Within band alignment in G0W0 (on r2SCAN's bands), the (010) surface of VO(AsO4) [C2] is found to have an ionisation energy by G0W0 of 10.15 eV and an electron affinity by G0W0 at the most stable face of 6.29 eV.
the AlI3In2Te (10-1) surface [P21] was studied in band alignment in G0W0 (on r2SCAN's bands), where its ionisation energy by G0W0 equals 5.70 eV and its electron affinity by G0W0 at the most stable face equals 3.37 eV.